Within DFT-LDA, FeGeSi in Ima2, orthorhombic (non-spin-polarized) (remark: doubtful) is found to have a density of states within about 0.4 eV of the Fermi level of 0.807 states/eV per atom.